{"formula": "CoSi", "sg": "P213", "case": "free-standing 1.1 nm thick (100) film, 20 atomic layers, both faces Co/Si-terminated and cut 0.87 Å above the next Co/Si layer, with 5.2 H atoms/nm² adsorbed in an ordered layer on the top face", "xc": "r2SCAN meta-GGA", "remark": "magnetic here, unlike the bulk, perhaps spuriously", "separation of atomic planes 1 and 2 from the top after relaxation [angstrom]": 0.045, "separation of atomic planes 2 and 3 from the top after relaxation [angstrom]": 0.705, "separation of atomic planes 3 and 4 from the top after relaxation [angstrom]": 0.193}
{"formula": "the reaction Ru(chd)(CO)* → Ru(CO)* + chd* on Ru(10-15)", "case": "chd: 1,3-cyclohexadiene", "xc": "harmonic transition-state theory on r2SCAN+rVV10//rev-vdW-DF2", "remark": "the same calculation in rev-vdW-DF2 missed its lab check on barriers", "log10 of the forward rate constant in s⁻¹ at 200 °C": 5.9, "log10 of the forward rate constant in s⁻¹ at 300 °C": 7.3, "log10 of the forward rate constant in s⁻¹ at 400 °C": 8.3, "log₁₀(k_−1/s⁻¹), reverse step, per site with θ = 1 for each reacting adsorbate, T = 300 °C": 4.5}
{"formula": "low-density amorphous InGaZnO4 (5.53 g/cm³)", "case": "11 O atoms (those within 4 Å of the defect) at an O vacancy holding one H (charge +1; as H on metal; the missing O was bonded to 3 In and 1 Ga; nearest metals Ga at 1.9 Å, In at 2.2 Å, In at 2.4 Å, In at 2.6 Å and Zn at 3.3 Å)", "xc": "r2SCAN meta-GGA", "remark": "not checked against measurements; a learned potential made the glass; includes a lasting rearrangement of the glass; without the cell's charged background, about 0.2 eV higher per unit of positive charge", "average defect-induced change in the initial-state O 1s binding energy of the same atoms [eV]": 0.05}
{"formula": "amorphous TiO2 with 4.1 OH/nm²", "case": "reaction O-H* + MoCl5 → O-MoCl4* + HCl at a full inhibitor layer of ethanol (bound by EtOH + OH* → C2H5O* + H2O; 4.1 per nm²), less one molecule per cell,, 1.46 nm² cell, gas at 10 Pa", "xc": "transition-state theory on optB88-vdW//r2SCAN+rVV10", "remark": "not checked against measurements; from a constrained structure, not a true saddle; one patch of a glass that a learned potential made; the products lie above the transition state; with estimated vibrations", "log10 of the forward rate constant from the adsorbed state (s⁻¹) at 400 °C": 5.3}
{"formula": "the reaction Ti(N(CH3)2)2Cl2* + AlH2* → Ti(N(CH3)2)2Cl* + AlH2Cl* on Al-terminated γ-TiAl(110)", "xc": "harmonic transition-state theory on RPBE//rev-vdW-DF2", "log₁₀(k_1/s⁻¹), forward step, per site with θ = 1 for each adsorbed reactant, T = 200 °C": 7.4, "log₁₀(k_1/s⁻¹), forward step, per site with θ = 1 for each adsorbed reactant, T = 300 °C": 8.3, "log₁₀(k_1/s⁻¹), forward step, per site with θ = 1 for each adsorbed reactant, T = 400 °C": 9.0}
{"formula": "elementary step Ni(CH3CH(CH3)NCHCHNC(CH3)CH3)* ⟶ Ni* + CH3CH(CH3)NCHCHNC(CH3)CH3* on Al/Ni-terminated NiAl(110)", "xc": "rev-vdW-DF2", "remark": "this method missed its lab check; an earlier saddle may be higher; the saddle is mainly another motion than the bond's breaking", "forward barrier E_a,fwd, referenced to the adsorbed reactant [eV]": 0.60}
{"formula": "bilayer of H-MoSTe (S-Mo-Te from the bottom) on WSe2 midway between AbA BaB and AbA CbC stacking", "case": "sites lettered from the bottom, anions in capitals, strained to a common lattice", "xc": "optB86b-vdW", "remark": "not checked against measurements", "potential step ΔV (upper minus lower vacuum) [mV]": 1332.0}
{"formula": "amorphous In-Zn-O with In:Zn = 1:1", "case": "O atom (bonded to 2 In and 2 Zn; 2.70 Å from the defect) (the lower in shift of 2 such) at an O vacancy holding one H (charge -1; as H on metal; the missing O was bonded to 3 In and 1 Zn; nearest metals In at 1.7 Å, In at 2.3 Å, In at 2.5 Å, In at 2.5 Å and Zn at 3.5 Å)", "xc": "r2SCAN meta-GGA", "remark": "not checked against measurements; a learned potential made the glass; it may ionize in a larger cell; metals trap two of the electrons, and in HSE06 such forms are almost never as stable as charge +1; without the cell's charged background, about 0.2 eV higher per unit of positive charge; with the core hole its sign may differ", "initial-state O 1s core-level binding energy shift relative to the O average in the defect-free film [eV]": -0.02, "defect-induced initial-state shift in the O 1s binding energy of the same atom [eV]": -0.03}
{"formula": "α-cristobalite SiO2 (101) with silanol number α_OH = 4.9 nm⁻² (single silanols)", "case": "Hf atom (in Cl2Hf; bonded to 2 Cl, and to 2 O of the surface) of the adsorbed product of the step O-H* + O-HfCl3* → (O)2HfCl2* + HCl (earlier: HfCl4 binds at O-H and loses Cl as HCl), coverage 0.61 per nm²", "xc": "r2SCAN ΔSCF on r2SCAN+rVV10 geometries", "remark": "its lab check passed, but had no case like this; its calibration, in a metal, may not carry over; the product may have lower forms; less sure for a transition metal in a compound", "Hf 4f7/2 core-level binding energy (CLBE, from the surface's pre-adsorption vacuum level, aligned to one measured peak) [eV]": 23.29}
{"formula": "non-crystalline SiBCN with 8 atom % H (represented by Si28B24N54C8H10)", "case": "reaction Si-N + H2O → Si-OH + H-N of one molecule with one Si-N bond, at one 1.74 Å bond picked as typical, with the attacked Si bonded to 4 N, and the leaving N to 1 B and 2 Si at angles of 116° and 121° to the bond", "xc": "transition-state theory on r2SCAN+rVV10", "remark": "not checked against measurements; the glass is a bond-switching model; other bonds change too; this glass's gap and easiest reactions may be those of defects; the attacked bond doesn't fully break; no tunnelling or back reaction", "log₁₀ of the elementary-step rate constant in s⁻¹ once the molecule has reached the bond, at 400 °C": 5.2, "base-10 logarithm of the per-bond reaction rate in s⁻¹ under equilibrium with the gas phase (p = 1 bar, T = 400 °C)": -4.6, "log₁₀ of the elementary-step rate constant in s⁻¹ once the molecule has reached the bond, at 900 °C": 8.6, "base-10 logarithm of the per-bond reaction rate in s⁻¹ under equilibrium with the gas phase (p = 1 bar, T = 900 °C)": -0.5}
{"formula": "amorphous In-Ga-Zn oxide (In:Ga:Zn = 2:3:1)", "case": "In atom (bonded to 6 O at 2.09 to 2.37 Å), defect-free, quenched sample 1", "xc": "r2SCAN meta-GGA", "remark": "such values missed their lab check, which had only other elements; a learned potential made the glass", "¹¹⁵In C_Q [MHz]": 204, "EFG tensor asymmetry": 0.12}
{"formula": "wurtzite GaN", "sg": "P63mc", "case": "interstitial O, net spin 1 μB at charge -1 and 0 μB at charge -2, in a metastable form at charge -1", "xc": "DD-r2SCAN", "remark": "one charge is never the lowest (negative U); such values missed their lab check", "photon energy of vertical emission on electron capture at charge -1, if radiative [eV]": 0.51, "vertical photoionization energy for electron emission from charge state -2 [eV]": 2.45, "E_em for hole capture at q = -2 (vertical, if radiative) [eV]": 1.24, "Franck-Condon photoionization energy for hole release from charge -1 [eV]": 3.18}
{"formula": "amorphous HfO2 with 6.7 OH/nm²", "case": "reaction O-H* + Hf(MeCp)2Me2 → O-Hf(MeCp)Me2* + MeCpH (Hf(MeCp)2Me2 = dimethylbis(methylcyclopentadienyl)hafnium) at a full inhibitor layer of aniline (bound by aniline + OH* → C6H6N* + H2O; 4.2 per nm²), less one molecule per cell,, 1.19 nm² cell", "xc": "HSE06-D3(BJ)//r2SCAN+rVV10", "remark": "not checked against measurements; a surface atom is drawn up, over an unknown barrier; an unconfirmed saddle; one patch of a glass that a learned potential made", "ΔE‡ relative to the separated reactants [eV]": 2.25, "activation barrier relative to the adsorbed state [eV]": 3.16, "change in transition-state energy on inhibition, inhibited minus uninhibited, most favourable site on each surface [eV]": 2.42}
{"formula": "TiN(111), with a full layer of F in the places of the next N", "case": "surface Ti atom (bonded to 6 N; 3.6 Å below the surface's top heavy atom; one of 12 alike)", "xc": "RPBE ΔSCF on r2SCAN+rVV10 geometries", "remark": "its lab check passed, but had no case like this; an idealized termination; its calibration, in a metal, may not carry over", "binding energy of the Ti 2p3/2 photoemission line (zero at the Fermi level, calibrated using one measured line) [eV]": 454.71}
{"formula": "an extra Y atom in hydrogenated amorphous silicon nitride (SiN:H) with 20% H", "case": "charge +1, Fermi level at mid-gap, mean over cells' lowest sites", "xc": "PBEsol on r2SCAN geometries", "remark": "not checked against measurements; the glass is a bond-switching model", "incorporation energy with respect to bulk Y [eV]": -2.10, "solution energy with a gas-phase Y atom as reference [eV]": -6.71}
{"formula": "tetragonal pentamolybdenum trisilicide", "sg": "No. 140", "case": "Mo(Si) center, the 8h Si site", "xc": "r2SCAN + defect scattering theory", "remark": "not checked against measurements", "direction-averaged residual resistivity per atomic percent in the dilute limit [μΩ cm per at.%]": 57.5, "dρ_0,a/dc (c → 0) [μΩ cm per at.%]": 56.4, "c-axis residual resistivity per atomic percent in the dilute limit [μΩ cm per at.%]": 59.6}
{"formula": "W(110) with a terrace F coverage of 3.5 nm⁻²", "case": "etch step *WF2 + *F → WF3(g) (the W is an adatom, and takes F from the terrace), 1.13 nm² cell", "xc": "transition-state theory on rev-vdW-DF2//r2SCAN+rVV10", "remark": "not checked against measurements; a higher saddle may lie on the way; a lower path may exist; the products lie above the transition state", "log10 of the rate coefficient for barrier crossing in s⁻¹ at 25 °C": -3.2, "log10 of the rate coefficient for barrier crossing in s⁻¹ at 250 °C": 3.8, "log10 of the rate coefficient for barrier crossing in s⁻¹ at 600 °C": 7.5}
{"formula": "bixbyite In2O3", "sg": "Ia-3", "case": "Sn on In's site next to a vacancy of In, charge -1, spin 1/2, on the In site with 6 O at a mean 2.18 Å and the In site with 6 O at a mean 2.19 Å, about C1 symmetry, nucleus: In with 6 O at 2.12 to 2.23 Å, 4.7 Å from the atom with the most spin", "xc": "r2SCAN on HSE06 geometries", "remark": "this charge is never the stable one", "net unpaired spin inside the atomic Voronoi polyhedron [electrons]": 0.000}
{"formula": "O⁻ formation from gaseous MoOBr2 by electron-induced ion-pair dissociation, leaving MoBr2⁺", "xc": "PBE0-D3(BJ)//ωB97X-D3(BJ)", "remark": "not checked against measurements", "thermochemical threshold E_th(0 K) [eV]": 13.47}
{"formula": "gaseous MgCp2(CO)", "xc": "PBE0-D3(BJ)", "shortest centre–ligand Mg–C bond length [angstrom]": 2.324, "d_max(Mg-C), center to ligand [angstrom]": 5.270, "IAO net atomic charge on the central magnesium atom [e]": 1.79, "Bader partial charge on the Mg centre [e]": 1.71}
{"formula": "amorphous In-Zn-O with In:Zn = 1:3", "case": "O atom (neighbours Zn at 1.92 Å (which has 3 O), Zn at 2.05 Å (4 O), Zn at 2.06 Å (4 O), In at 2.18 Å (5 O); 2.78 Å from the defect) at an O vacancy (charge +2; the missing O was bonded to 4 Zn; nearest metals Zn at 2.4 Å, Zn at 2.5 Å, Zn at 2.5 Å, Zn at 2.6 Å and Zn at 2.8 Å), 1 eV broadening, energy scale calibrated to ZnO's measured peak", "xc": "r2SCAN with a full core hole", "remark": "such values missed their lab check; a learned potential made the glass", "rising-edge energy at 0.25 Mb in the O K-edge absorption spectrum [eV]": 531.77, "O K-edge XAS centroid (528–548 eV) [eV]": 538.61, "O K-edge XAS peak position (1st of 4 peaks) [eV]": 533.4, "O K-edge absorption peak energy (2nd of 4 peaks) [eV]": 538.3, "energy of the 3rd of 4 peaks in the O K-edge XAS spectrum [eV]": 540.8, "O K-edge XANES peak energy (peak 4 of 4) [eV]": 546.5}
{"formula": "gas-phase dissociative ionization e⁻ + OiPr → iPr + O⁺ + 2 e⁻", "case": "parent molecule: isopropoxyl radical", "xc": "ωB97M-V//ωB97X-D3(BJ)", "remark": "not checked against measurements; unsure, as CCSD(T) disagrees", "thermochemical threshold E_th(0 K) [eV]": 17.75}
{"formula": "HfCp2Me2 adsorbed on amorphous Si2N2O with 1.7 NH2, 3.4 OH and 3.4 NH per nm²", "case": "coverage 0.85 per nm², intact", "xc": "r2SCAN+rVV10", "remark": "one small patch, and a learned potential made the glass; the surface is metastable, as it has a lower form", "net QTAIM charge of the adsorbate [e]": 0.01, "adsorbate-induced shift of the vacuum level [eV]": 0.13}
{"formula": "amorphous In-Ga-Zn oxide (In:Ga:Zn = 1:1:2)", "case": "O atom (neighbours Ga at 1.89 Å (which has 4 O), Zn at 2.01 Å (5 O), Zn at 2.12 Å (5 O), In at 2.27 Å (6 O); 2.49 Å from the defect) at interstitial H (charge 0; as H on metal; nearest metals Zn at 1.7 Å, Zn at 2.3 Å, In at 2.7 Å, Ga at 2.7 Å and Zn at 3.0 Å)", "xc": "LAK on r2SCAN geometries", "remark": "a learned potential made the glass; this form is never the stable one in HSE06", "s-orbital spin population in the atom's PAW sphere [electrons]": 0.004, "p-electron spin moment of the atom within its PAW sphere [electrons]": 0.072}
{"formula": "unsupported 6-cation-layer (010) slab cleaved from ferroelectric o-ZrO2 (Pca21)", "case": "polar axis c, with 1 HF taken up on each face per 27 Å² cell", "xc": "LDA on r2SCAN+rVV10 geometries", "remark": "not checked against measurements; sensitive to the arrangement of H", "magnitude of the vacuum potential step across the slab [eV]": 0.01}
{"formula": "gaseous SeMe(OEt)", "xc": "PBE0-D3(BJ)", "permanent dipole moment [D]": 1.76, "orbital energy of the HOMO [eV]": -6.21, "calculated E_gap (HOMO-LUMO) [eV]": 5.56, "vibrational zero-point energy [kJ/mol]": 281.9, "standard molar entropy S°_m(298 K) [J/(mol K)]": 365, "strongest IR band position (harmonic) [cm⁻¹]": 1081}
{"formula": "an adlayer of N(CH3)2 on Si/Ti-terminated Ti5Si3(0001)", "case": "1.44 nm² cell", "xc": "rev-vdW-DF2", "remark": "not checked against measurements", "average formation energy per adsorbate at a coverage of 4.2 nm⁻², relative to gas-phase CH4, NH3 and H2 [eV]": 0.67}
{"formula": "reaction AlH3* + RhCl3* → AlH3Cl* + RhCl2* on the Al/Rh-terminated RhAl(110) surface", "xc": "r2SCAN+rVV10//rev-vdW-DF2", "remark": "the same calculation in rev-vdW-DF2 missed its lab check; no saddle, as the path falls straight to the products", "barrier along the proposed path, relative to the separately adsorbed reactants [eV]": 0.04}
{"formula": "the aqueous cleavage of the Si-N bond of Si(NH2)-NH at a corner of the cage Si4(NH)6, whose other corners bear H (a cluster model of silicon nitride) by HF2⁻", "case": "3 further explicit waters, etchant at 1 mol/L, associative path", "xc": "ωB97M-V/SMD//B3LYP-D4", "remark": "this method missed its lab check; ωB97M-V's Si-N barriers are far below those from measured etch rates", "free energy of activation ΔG_act (25 °C, max. rise from reactants or any prior minimum) [kJ/mol]": 38.6, "lg(k/s⁻¹) per bond from Eyring theory at 25 °C and c(etchant) = 1 mol/L": 6.0, "log10 of the dilute-limit bimolecular TST rate constant per bond in M⁻¹ s⁻¹ at 25 °C": 6.0}
{"formula": "Si2Cl6 on the silicon-terminated (021) surface of C49-phase TiSi2 (lattice parameters a < c < b)", "xc": "rev-vdW-DF2", "remark": "this method missed its lab check on binding energies", "harmonic Gibbs free energy of adsorption at 10 Pa and 200 °C [eV]": 0.84, "harmonic Gibbs free energy of adsorption at 10 Pa and 300 °C [eV]": 1.10, "harmonic Gibbs free energy of adsorption at 10 Pa and 400 °C [eV]": 1.35}
{"formula": "gas-phase reaction SnH3Ph → SnH3 + Ph", "xc": "a collision-limit estimate on ωB97M(2)//PBE0-D3(BJ)", "remark": "not checked against measurements", "upper limit of log10 k∞ (k∞ in s⁻¹) at 200 °C": -18.9, "upper limit of log10 k∞ (k∞ in s⁻¹) at 300 °C": -12.6, "upper limit of log10 k∞ (k∞ in s⁻¹) at 400 °C": -8.1}
{"formula": "cleavage of the B–O bond in the [BF2(OH)-OH]⁻ anion by aqueous HF", "case": "3 further explicit waters, etchant at 1 mol/L, dissociative path", "xc": "ωB97M-V/SMD//B3LYP-D4", "remark": "this method missed its lab check; rough, as its top isn't a saddle", "free energy of activation ΔG_act (25 °C, max. rise from reactants or any prior minimum) [kJ/mol]": 62.0, "lg(k/s⁻¹) per bond from Eyring theory at 25 °C and c(etchant) = 1 mol/L": 1.9, "log10 of the dilute-limit bimolecular TST rate constant per bond in M⁻¹ s⁻¹ at 25 °C": 1.9}